With GLLB-SC, we obtain for BaPbTi2O6 [I4mm, no. 107] (-1% biaxial strain in the (110) plane) a calculated band gap of 3.7 eV.